Simulation summary

Compound & Space group & System & Functional & Remark & Vibrational frequency in the harmonic approximation [cm^-1] \\
\hline
α-quartz SiO$_2$ & P3$_2$21 & pair made of a phosphorus-on-silicon substitution and an oxygen interstitial, charge +1, C1 symmetry, local vibrational mode: the 2nd highest of 2, shared by the defect's P and O, in a phonon gap & HSE06 at r2SCAN's lattice & its lab check passed, but had no case like this & 954 \\
β-Si$_3$N$_4$(0001) with NH$_2$ and NH coverages of 6.0 and 6.0 nm⁻² & - & band of the bend of NH bonded to two Si (the 4th highest in wavenumber of 4 such; one mode per cell) at the reacting site after the step N-HfCl3* + NH3 → N-HfCl2(NH2)* + HCl (earlier: HfCl4 binds at N-H and loses Cl as HCl), lateral cell size 1.5 nm² & rev-vdW-DF2 & such values missed their lab check in r2SCAN+rVV10; the product may have lower forms; less sure, as it couples to atoms that were held & 698 \\
bare silicon (001) surface with a 2×1 reconstruction & - & band of the wag of SiH2 bonded to Si (mixed with the wag of H bonded to two Si; one mode per cell) at the reacting site after the step Si2H6(g) → Si2H5* + H* (at the two atoms of one dimer (bare Si and bare Si)), lateral cell size 2.4 nm² & rev-vdW-DF2 & the product may have lower forms & 788 \\
hydroxylated α-Al$_2$O$_3$(0001) (15.3 bridging OH/nm²) & - & loss peak (mostly the O-H stretch of OH bonded to two Al; the higher in wavenumber of 2 such) in the infrared difference spectrum (after less before, reacting groups only, field normal to the surface, 20 cm-1 line width) of the step O-H* + O-HfCl3* → (O)2HfCl2* + HCl (earlier: HfCl4 binds at O-H and loses Cl as HCl), lateral cell size 1.4 nm² & r2SCAN+rVV10 & such values missed their lab check in r2SCAN+rVV10; the product may have lower forms & 3858 \\